Calculated properties

We ran GAM on Pt5SnP (P4/mmm) and found that its V/N is 16 A^3/atom.